Relaxed structures from a DFT study of the reaction SiMe3* → SiMe2* + Me* (further dissociation; following SiMe3(NMe2) → SiMe3* + NMe2*; the grafted Si is bonded to one Rh of the surface) on bare Rh(111)

They can include metastable forms and reference structures, such as a clean host or a free molecule. Learned potentials proposed many of the starting structures, and made any amorphous part.

A slab (C5H15NRh64Si, net moment 1.6 μB), relaxed in r2SCAN+rVV10 with the first 32 atoms held:
86
Lattice="10.7142 0 0 -5.3571 9.2788 0 0 0 22.5" pbc="T T F"
Rh 0 1.546 6
Rh 2.679 1.546 6
Rh 5.357 1.546 6
Rh 8.036 1.546 6
Rh -1.339 3.866 6
Rh 1.339 3.866 6
Rh 4.018 3.866 6
Rh 6.696 3.866 6
Rh -2.679 6.186 6
Rh 0 6.186 6
Rh 2.679 6.186 6
Rh 5.357 6.186 6
Rh -4.018 8.506 6
Rh -1.339 8.506 6
Rh 1.339 8.506 6
Rh 4.018 8.506 6
Rh 1.339 0.773 8.187
Rh 4.018 0.773 8.187
Rh 6.696 0.773 8.187
Rh 9.375 0.773 8.187
Rh 0 3.093 8.187
Rh 2.679 3.093 8.187
Rh 5.357 3.093 8.187
Rh 8.036 3.093 8.187
Rh -1.339 5.413 8.187
Rh 1.339 5.413 8.187
Rh 4.018 5.413 8.187
Rh 6.696 5.413 8.187
Rh -2.679 7.732 8.187
Rh 0 7.732 8.187
Rh 2.679 7.732 8.187
Rh 5.357 7.732 8.187
Rh 2.691 0.005 10.336
Rh 5.364 0.002 10.348
Rh 1.34 2.323 10.332
Rh 6.691 2.318 10.339
Rh 9.368 2.316 10.341
Rh 0.004 4.649 10.34
Rh 2.683 4.648 10.335
Rh 5.35 4.635 10.335
Rh 8.032 4.64 10.335
Rh -1.325 6.965 10.331
Rh 4.006 6.958 10.342
Rh 6.691 6.958 10.335
Rh 2.674 9.272 10.339
Rh 5.349 9.276 10.343
Rh 4.024 2.339 10.38
Rh 1.363 6.952 10.385
Rh -0.005 1.535 12.495
Rh 2.666 1.535 12.491
Rh 5.346 1.565 12.517
Rh 8.041 1.552 12.494
Rh 1.29 3.839 12.472
Rh -1.356 3.87 12.497
Rh 6.708 3.867 12.489
Rh -2.668 6.19 12.49
Rh -0.009 6.193 12.497
Rh 5.401 6.213 12.465
Rh -4.01 8.514 12.496
Rh -1.349 8.505 12.496
Rh 4.015 8.517 12.499
Rh 3.986 3.885 12.602
Rh 2.685 6.151 12.649
Rh 1.335 8.524 12.585
N 3.386 4.984 14.258
H 1.517 3.979 14.581
H 5.198 6.092 14.563
Si 1.104 8.925 14.897
H 4.596 1.353 15.136
C 2.4 4.346 15.135
C 4.458 5.487 15.12
H 6.188 2.139 15.222
H 0.382 6.548 15.319
H -0.977 7.659 15.432
H 3.454 8.158 15.351
H 8.677 0.63 15.456
C 5.625 1.241 15.496
H 2.848 3.488 15.649
H 4.994 4.652 15.586
C 0.083 7.537 15.677
C 2.813 8.971 15.701
H 2.038 5.065 15.878
H 4.044 6.132 15.904
H 5.584 1.194 16.593
H 0.186 7.557 16.769
H 2.726 8.903 16.792

A slab (C5H15NRh64Si, net moment 1.6 μB), relaxed in r2SCAN+rVV10 with the first 32 atoms held:
86
Lattice="10.7142 0 0 -5.3571 9.2788 0 0 0 22.5" pbc="T T F"
Rh 0 1.546 6
Rh 2.679 1.546 6
Rh 5.357 1.546 6
Rh 8.036 1.546 6
Rh -1.339 3.866 6
Rh 1.339 3.866 6
Rh 4.018 3.866 6
Rh 6.696 3.866 6
Rh -2.679 6.186 6
Rh 0 6.186 6
Rh 2.679 6.186 6
Rh 5.357 6.186 6
Rh -4.018 8.506 6
Rh -1.339 8.506 6
Rh 1.339 8.506 6
Rh 4.018 8.506 6
Rh 1.339 0.773 8.187
Rh 4.018 0.773 8.187
Rh 6.696 0.773 8.187
Rh 9.375 0.773 8.187
Rh 0 3.093 8.187
Rh 2.679 3.093 8.187
Rh 5.357 3.093 8.187
Rh 8.036 3.093 8.187
Rh -1.339 5.413 8.187
Rh 1.339 5.413 8.187
Rh 4.018 5.413 8.187
Rh 6.696 5.413 8.187
Rh -2.679 7.732 8.187
Rh 0 7.732 8.187
Rh 2.679 7.732 8.187
Rh 5.357 7.732 8.187
Rh 0.002 0.009 10.348
Rh 2.677 0.01 10.332
Rh 5.362 0.011 10.336
Rh 8.036 0.004 10.329
Rh 4.019 2.314 10.329
Rh -0.004 4.621 10.341
Rh 2.678 4.637 10.33
Rh 5.362 4.634 10.332
Rh 8.038 4.623 10.331
Rh -4.016 6.965 10.33
Rh -1.337 6.964 10.33
Rh 1.34 6.966 10.336
Rh 4.018 6.97 10.337
Rh 1.351 2.303 10.397
Rh 6.677 2.309 10.367
Rh 9.38 2.305 10.383
Rh 8.023 1.543 12.549
Rh -1.335 3.894 12.542
Rh 1.354 3.899 12.486
Rh 4.023 3.928 12.467
Rh 6.692 3.88 12.483
Rh -2.682 6.184 12.481
Rh 0.01 6.188 12.487
Rh 2.673 6.203 12.494
Rh 5.368 6.201 12.492
Rh -4.015 8.484 12.479
Rh -1.334 8.456 12.459
Rh 1.351 8.507 12.493
Rh 4.012 8.492 12.487
Rh 0.03 1.548 12.632
Rh 2.737 1.566 12.601
Rh 5.334 1.56 12.631
N 4.017 1.532 14.256
H 0.955 1.292 14.389
H -1.364 8.684 14.542
Si 9.027 2.003 14.634
H 4.04 3.654 14.573
H -1.203 4.559 14.779
C 3.978 0.349 15.117
C 0.073 1.352 15.088
C 3.999 2.703 15.134
C -1.749 3.774 15.328
H 7.929 4.109 15.417
H -0.028 0.345 15.495
H 2.56 9.244 15.582
H 3.059 0.348 15.717
H 3.079 2.715 15.732
H 4.847 0.332 15.785
C 7.92 1.03 15.822
H 6.894 1.396 15.752
H 4.865 2.687 15.808
H 0.435 2.048 15.852
H -1.3 3.744 16.329
H 8.271 1.163 16.852

A slab (C5H15NRh64Si, net moment 1.5 μB), relaxed in r2SCAN+rVV10 with the first 32 atoms held:
86
Lattice="10.7142 0 0 -5.3571 9.2788 0 0 0 22.5" pbc="T T F"
Rh 0 1.546 6
Rh 2.679 1.546 6
Rh 5.357 1.546 6
Rh 8.036 1.546 6
Rh -1.339 3.866 6
Rh 1.339 3.866 6
Rh 4.018 3.866 6
Rh 6.696 3.866 6
Rh -2.679 6.186 6
Rh 0 6.186 6
Rh 2.679 6.186 6
Rh 5.357 6.186 6
Rh -4.018 8.506 6
Rh -1.339 8.506 6
Rh 1.339 8.506 6
Rh 4.018 8.506 6
Rh 1.339 0.773 8.187
Rh 4.018 0.773 8.187
Rh 6.696 0.773 8.187
Rh 9.375 0.773 8.187
Rh 0 3.093 8.187
Rh 2.679 3.093 8.187
Rh 5.357 3.093 8.187
Rh 8.036 3.093 8.187
Rh -1.339 5.413 8.187
Rh 1.339 5.413 8.187
Rh 4.018 5.413 8.187
Rh 6.696 5.413 8.187
Rh -2.679 7.732 8.187
Rh 0 7.732 8.187
Rh 2.679 7.732 8.187
Rh 5.357 7.732 8.187
Rh 0.002 0 10.336
Rh -1.34 2.327 10.341
Rh 1.341 2.326 10.341
Rh 4.024 2.315 10.338
Rh 6.69 2.324 10.332
Rh -0.011 4.649 10.333
Rh 2.68 4.64 10.336
Rh 5.363 4.636 10.339
Rh -4.013 6.955 10.345
Rh -1.342 6.96 10.346
Rh 1.326 6.964 10.332
Rh 4.015 6.955 10.343
Rh -2.671 9.277 10.347
Rh 2.673 9.276 10.338
Rh 5.355 0.02 10.375
Rh 8.017 4.631 10.376
Rh 0.017 1.544 12.496
Rh 2.668 1.541 12.496
Rh 8.084 1.517 12.473
Rh -1.329 3.87 12.498
Rh 1.328 3.869 12.492
Rh 3.975 3.891 12.464
Rh -2.692 6.176 12.507
Rh 2.672 6.194 12.495
Rh 5.361 6.197 12.498
Rh -4.017 8.505 12.5
Rh -1.339 8.52 12.512
Rh 1.344 8.498 12.493
Rh 4.03 8.494 12.494
Rh 5.385 1.568 12.621
Rh 6.694 3.828 12.631
Rh -0.002 6.191 12.575
N 6.01 2.704 14.254
H 4.166 3.767 14.542
H 7.859 1.661 14.575
Si 0.037 6.286 14.917
C 7.012 2.098 15.135
C 4.981 3.288 15.117
H -1.156 8.483 15.205
H -1.271 4.196 15.315
H 2.527 6.228 15.271
H 1.933 7.886 15.325
H 0.458 3.862 15.419
H -2.28 7.135 15.391
C 1.698 6.857 15.616
C -1.262 7.47 15.613
H 6.559 1.293 15.725
H 4.522 2.511 15.739
C -0.315 4.592 15.674
H 7.428 2.854 15.81
H 5.421 4.062 15.757
H 1.673 6.808 16.712
H -1.154 7.537 16.703
H -0.369 4.67 16.767

A slab (C5H15NRh64Si, net moment 1.5 μB), relaxed in r2SCAN+rVV10 with the first 32 atoms held:
86
Lattice="10.7142 0 0 -5.3571 9.2788 0 0 0 22.5" pbc="T T F"
Rh 0 1.546 6
Rh 2.679 1.546 6
Rh 5.357 1.546 6
Rh 8.036 1.546 6
Rh -1.339 3.866 6
Rh 1.339 3.866 6
Rh 4.018 3.866 6
Rh 6.696 3.866 6
Rh -2.679 6.186 6
Rh 0 6.186 6
Rh 2.679 6.186 6
Rh 5.357 6.186 6
Rh -4.018 8.506 6
Rh -1.339 8.506 6
Rh 1.339 8.506 6
Rh 4.018 8.506 6
Rh 1.339 0.773 8.187
Rh 4.018 0.773 8.187
Rh 6.696 0.773 8.187
Rh 9.375 0.773 8.187
Rh 0 3.093 8.187
Rh 2.679 3.093 8.187
Rh 5.357 3.093 8.187
Rh 8.036 3.093 8.187
Rh -1.339 5.413 8.187
Rh 1.339 5.413 8.187
Rh 4.018 5.413 8.187
Rh 6.696 5.413 8.187
Rh -2.679 7.732 8.187
Rh 0 7.732 8.187
Rh 2.679 7.732 8.187
Rh 5.357 7.732 8.187
Rh 0.002 -0.001 10.335
Rh -1.34 2.327 10.34
Rh 1.341 2.325 10.342
Rh 4.024 2.316 10.338
Rh 6.69 2.323 10.332
Rh -0.011 4.649 10.332
Rh 2.679 4.639 10.336
Rh 5.364 4.636 10.339
Rh -4.013 6.954 10.345
Rh -1.342 6.96 10.346
Rh 1.326 6.964 10.332
Rh 4.014 6.954 10.343
Rh -2.672 9.277 10.346
Rh 2.673 9.276 10.339
Rh 5.355 0.02 10.376
Rh 8.017 4.63 10.376
Rh 0.016 1.543 12.495
Rh 2.669 1.539 12.496
Rh 8.084 1.518 12.472
Rh -1.33 3.869 12.497
Rh 1.328 3.867 12.493
Rh 3.976 3.89 12.463
Rh -2.691 6.177 12.508
Rh 2.672 6.194 12.494
Rh 5.36 6.197 12.497
Rh -4.016 8.504 12.5
Rh -1.338 8.52 12.51
Rh 1.342 8.497 12.496
Rh 4.03 8.494 12.494
Rh 5.386 1.567 12.626
Rh 6.693 3.83 12.628
Rh -0.002 6.188 12.573
N 6.01 2.712 14.254
H 4.17 3.783 14.539
H 7.852 1.658 14.579
Si 0.052 6.199 14.916
C 7.018 2.12 15.138
C 4.982 3.301 15.115
H 0.826 3.846 15.337
H -0.934 3.927 15.314
H 2.526 6.462 15.288
H 1.728 8.032 15.3
H -1.412 8.202 15.306
H -2.363 6.718 15.369
C -0.031 4.456 15.64
C 1.622 6.988 15.614
C -1.4 7.16 15.647
H 4.519 2.525 15.737
H 6.565 1.337 15.757
H 7.45 2.891 15.787
H 5.423 4.073 15.756
H -0.043 4.507 16.736
H 1.593 6.963 16.711
H -1.33 7.163 16.741

A slab (C5H15NRh64Si, net moment 2.2 μB), relaxed in r2SCAN+rVV10 with the first 32 atoms held:
86
Lattice="10.7142 0 0 -5.3571 9.2788 0 0 0 22.5" pbc="T T F"
Rh 0 1.546 6
Rh 2.679 1.546 6
Rh 5.357 1.546 6
Rh 8.036 1.546 6
Rh -1.339 3.866 6
Rh 1.339 3.866 6
Rh 4.018 3.866 6
Rh 6.696 3.866 6
Rh -2.679 6.186 6
Rh 0 6.186 6
Rh 2.679 6.186 6
Rh 5.357 6.186 6
Rh -4.018 8.506 6
Rh -1.339 8.506 6
Rh 1.339 8.506 6
Rh 4.018 8.506 6
Rh 1.339 0.773 8.187
Rh 4.018 0.773 8.187
Rh 6.696 0.773 8.187
Rh 9.375 0.773 8.187
Rh 0 3.093 8.187
Rh 2.679 3.093 8.187
Rh 5.357 3.093 8.187
Rh 8.036 3.093 8.187
Rh -1.339 5.413 8.187
Rh 1.339 5.413 8.187
Rh 4.018 5.413 8.187
Rh 6.696 5.413 8.187
Rh -2.679 7.732 8.187
Rh 0 7.732 8.187
Rh 2.679 7.732 8.187
Rh 5.357 7.732 8.187
Rh 0.005 0.002 10.341
Rh 8.027 0 10.343
Rh -1.341 2.32 10.324
Rh 1.341 2.324 10.346
Rh 4.024 2.313 10.33
Rh 6.692 2.323 10.33
Rh 2.672 4.638 10.341
Rh 5.368 4.636 10.337
Rh -0.019 4.655 10.348
Rh -4.005 6.953 10.344
Rh 1.328 6.967 10.325
Rh 4.016 6.956 10.337
Rh 5.348 0.015 10.385
Rh 8.024 4.639 10.374
Rh -1.342 6.966 10.361
Rh -2.664 9.274 10.351
Rh 0.008 1.535 12.489
Rh 8.086 1.523 12.469
Rh 2.664 1.55 12.482
Rh 1.347 3.866 12.53
Rh 3.982 3.897 12.454
Rh -2.699 6.182 12.506
Rh 2.681 6.204 12.486
Rh 5.358 6.2 12.492
Rh -4.024 8.504 12.493
Rh 1.338 8.489 12.493
Rh 4.023 8.492 12.497
Rh 5.39 1.579 12.605
Rh -1.344 3.839 12.552
Rh 6.696 3.831 12.622
Rh 0.009 6.219 12.579
Rh -1.34 8.54 12.636
N 6.021 2.711 14.249
Si -0.468 4.88 14.427
H 4.226 3.845 14.544
H 7.836 1.606 14.562
C -1.466 8.81 14.686
H 3.711 0.581 14.937
H 1.735 3.624 14.853
C 7.009 2.077 15.124
C 5.019 3.331 15.117
H -2.292 8.206 15.066
H -0.521 8.477 15.123
H -2.605 5.844 15.34
C 0.932 4.095 15.439
H 6.53 1.292 15.722
H 4.537 2.574 15.748
H 7.457 2.822 15.792
H 5.49 4.088 15.756
C -1.666 5.475 15.76
H 0.51 3.318 16.085
H 1.395 4.866 16.065
H -1.21 6.277 16.348
H -1.887 4.647 16.441

A slab (C5H15NRh64Si, net moment 2.2 μB), relaxed in r2SCAN+rVV10 with the first 32 atoms held:
86
Lattice="10.7142 0 0 -5.3571 9.2788 0 0 0 22.5" pbc="T T F"
Rh 0 1.546 6
Rh 2.679 1.546 6
Rh 5.357 1.546 6
Rh 8.036 1.546 6
Rh -1.339 3.866 6
Rh 1.339 3.866 6
Rh 4.018 3.866 6
Rh 6.696 3.866 6
Rh -2.679 6.186 6
Rh 0 6.186 6
Rh 2.679 6.186 6
Rh 5.357 6.186 6
Rh -4.018 8.506 6
Rh -1.339 8.506 6
Rh 1.339 8.506 6
Rh 4.018 8.506 6
Rh 1.339 0.773 8.187
Rh 4.018 0.773 8.187
Rh 6.696 0.773 8.187
Rh 9.375 0.773 8.187
Rh 0 3.093 8.187
Rh 2.679 3.093 8.187
Rh 5.357 3.093 8.187
Rh 8.036 3.093 8.187
Rh -1.339 5.413 8.187
Rh 1.339 5.413 8.187
Rh 4.018 5.413 8.187
Rh 6.696 5.413 8.187
Rh -2.679 7.732 8.187
Rh 0 7.732 8.187
Rh 2.679 7.732 8.187
Rh 5.357 7.732 8.187
Rh 10.709 0 10.34
Rh 1.34 2.325 10.341
Rh 4.029 2.309 10.341
Rh 6.694 2.318 10.33
Rh 9.372 2.314 10.329
Rh 2.672 4.641 10.344
Rh 5.366 4.634 10.335
Rh -0.016 4.65 10.343
Rh -4.01 6.95 10.344
Rh -1.338 6.959 10.341
Rh 1.335 6.972 10.338
Rh 4.012 6.958 10.333
Rh -2.664 9.277 10.344
Rh 5.366 0.013 10.388
Rh 8.021 4.63 10.373
Rh 2.665 9.276 10.353
Rh 0.016 1.536 12.491
Rh 2.671 1.533 12.493
Rh 8.086 1.528 12.47
Rh 1.343 3.852 12.515
Rh 3.978 3.888 12.457
Rh -2.701 6.184 12.507
Rh 2.683 6.187 12.482
Rh 5.361 6.2 12.49
Rh -4.01 8.503 12.499
Rh -1.335 8.523 12.504
Rh 4.036 8.494 12.489
Rh 5.393 1.568 12.635
Rh -1.348 3.838 12.561
Rh 6.679 3.838 12.611
Rh -0.002 6.199 12.552
Rh 1.35 8.474 12.624
N 6.005 2.758 14.255
Si -0.608 4.975 14.436
H 4.14 3.793 14.522
H 7.871 1.772 14.596
C 1.558 8.219 14.676
H 1.662 7.164 14.941
H 1.521 3.691 14.988
H 2.438 8.763 15.025
C 7.043 2.245 15.15
C 4.97 3.349 15.105
H 0.649 8.621 15.135
H -2.72 6.132 15.207
C 0.725 4.206 15.54
H 7.471 3.069 15.732
H 5.395 4.153 15.719
C -1.791 5.783 15.668
H 6.625 1.496 15.831
H 4.53 2.583 15.754
H -1.292 6.651 16.113
H 0.259 3.468 16.202
H 1.187 4.982 16.16
H -2.039 5.089 16.479

A slab (C5H15NRh64Si, net moment 2 μB), relaxed in r2SCAN+rVV10 with the first 32 atoms held:
86
Lattice="10.7142 0 0 -5.3571 9.2788 0 0 0 22.5" pbc="T T F"
Rh 0 1.546 6
Rh 2.679 1.546 6
Rh 5.357 1.546 6
Rh 8.036 1.546 6
Rh -1.339 3.866 6
Rh 1.339 3.866 6
Rh 4.018 3.866 6
Rh 6.696 3.866 6
Rh -2.679 6.186 6
Rh 0 6.186 6
Rh 2.679 6.186 6
Rh 5.357 6.186 6
Rh -4.018 8.506 6
Rh -1.339 8.506 6
Rh 1.339 8.506 6
Rh 4.018 8.506 6
Rh 1.339 0.773 8.187
Rh 4.018 0.773 8.187
Rh 6.696 0.773 8.187
Rh 9.375 0.773 8.187
Rh 0 3.093 8.187
Rh 2.679 3.093 8.187
Rh 5.357 3.093 8.187
Rh 8.036 3.093 8.187
Rh -1.339 5.413 8.187
Rh 1.339 5.413 8.187
Rh 4.018 5.413 8.187
Rh 6.696 5.413 8.187
Rh -2.679 7.732 8.187
Rh 0 7.732 8.187
Rh 2.679 7.732 8.187
Rh 5.357 7.732 8.187
Rh 0.006 0.006 10.332
Rh -1.331 2.335 10.334
Rh 1.346 2.318 10.327
Rh 4.022 2.316 10.331
Rh 6.692 2.324 10.328
Rh 2.676 4.641 10.33
Rh 5.358 4.636 10.337
Rh -4.013 6.956 10.336
Rh 1.315 6.956 10.347
Rh 4.009 6.953 10.341
Rh 2.67 9.276 10.329
Rh 5.355 0.019 10.374
Rh 8.021 4.628 10.374
Rh -0.004 4.665 10.363
Rh -1.344 6.952 10.351
Rh -2.662 9.276 10.368
Rh 0.016 1.543 12.487
Rh 8.092 1.528 12.464
Rh 2.664 1.55 12.491
Rh 1.343 3.85 12.542
Rh -1.346 3.866 12.51
Rh 3.983 3.891 12.454
Rh -2.729 6.161 12.492
Rh 2.684 6.204 12.497
Rh 5.352 6.2 12.494
Rh -4.035 8.507 12.494
Rh 1.382 8.528 12.475
Rh 4.029 8.499 12.49
Rh 5.39 1.585 12.603
Rh 6.693 3.832 12.64
Rh -1.355 8.523 12.552
Rh -0.024 6.249 12.769
N 5.992 2.699 14.257
C -0.664 7.398 14.437
H -1.258 8.399 14.371
H 4.158 3.779 14.524
Si 0.745 4.848 14.498
H 7.831 1.654 14.597
H -1.345 6.799 15.05
H 0.203 7.709 15.029
C 6.964 2.059 15.147
C 4.956 3.284 15.108
H -1.513 3.916 15.094
H 2.862 6.038 15.211
C -0.573 4.099 15.626
H 6.492 1.226 15.683
H 4.475 2.505 15.713
C 2.032 5.522 15.704
H 5.39 4.046 15.766
H 7.347 2.784 15.875
H -0.215 3.138 16.01
H 2.443 4.691 16.287
H 1.562 6.215 16.409
H -0.779 4.756 16.476

A slab (C5H15NRh64Si, net moment 2 μB), relaxed in r2SCAN+rVV10 with the first 32 atoms held:
86
Lattice="10.7142 0 0 -5.3571 9.2788 0 0 0 22.5" pbc="T T F"
Rh 0 1.546 6
Rh 2.679 1.546 6
Rh 5.357 1.546 6
Rh 8.036 1.546 6
Rh -1.339 3.866 6
Rh 1.339 3.866 6
Rh 4.018 3.866 6
Rh 6.696 3.866 6
Rh -2.679 6.186 6
Rh 0 6.186 6
Rh 2.679 6.186 6
Rh 5.357 6.186 6
Rh -4.018 8.506 6
Rh -1.339 8.506 6
Rh 1.339 8.506 6
Rh 4.018 8.506 6
Rh 1.339 0.773 8.187
Rh 4.018 0.773 8.187
Rh 6.696 0.773 8.187
Rh 9.375 0.773 8.187
Rh 0 3.093 8.187
Rh 2.679 3.093 8.187
Rh 5.357 3.093 8.187
Rh 8.036 3.093 8.187
Rh -1.339 5.413 8.187
Rh 1.339 5.413 8.187
Rh 4.018 5.413 8.187
Rh 6.696 5.413 8.187
Rh -2.679 7.732 8.187
Rh 0 7.732 8.187
Rh 2.679 7.732 8.187
Rh 5.357 7.732 8.187
Rh -1.341 2.328 10.329
Rh 1.341 2.33 10.341
Rh 4.021 2.32 10.337
Rh 6.69 2.322 10.328
Rh 2.676 4.64 10.33
Rh 5.362 4.637 10.332
Rh -0.009 4.662 10.347
Rh 4.023 6.954 10.327
Rh -2.674 9.275 10.336
Rh 2.669 9.264 10.334
Rh 5.355 9.27 10.332
Rh 5.359 0.018 10.374
Rh 8.017 4.632 10.374
Rh -4.008 6.946 10.369
Rh 1.315 6.95 10.363
Rh -1.335 6.967 10.351
Rh 0.012 1.539 12.49
Rh 2.664 1.543 12.494
Rh 8.08 1.505 12.464
Rh -1.338 3.818 12.474
Rh 1.326 3.852 12.499
Rh 3.98 3.883 12.454
Rh 2.693 6.191 12.542
Rh 5.347 6.195 12.491
Rh -4.028 8.519 12.494
Rh 1.335 8.511 12.507
Rh 4.028 8.493 12.488
Rh -1.343 8.561 12.493
Rh 5.385 1.565 12.639
Rh 6.68 3.818 12.604
Rh -2.701 6.19 12.552
Rh -0.066 6.175 12.77
N 6.016 2.734 14.257
H -2.548 6.178 14.369
C -1.383 6.159 14.436
H 4.168 3.79 14.527
Si 1.532 6.175 14.5
H 7.843 1.667 14.596
H -1.223 5.254 15.03
H -1.203 7.049 15.046
C 7.052 2.205 15.147
C 4.991 3.337 15.109
H 1.273 8.594 15.125
H 1.542 3.733 15.18
H 7.531 3.024 15.697
H 5.427 4.136 15.722
C 1.577 4.704 15.684
C 1.532 7.671 15.652
H 4.543 2.577 15.761
H 6.613 1.5 15.863
H 2.534 7.798 16.076
H 2.5 4.75 16.272
H 0.739 4.76 16.387
H 0.826 7.531 16.477
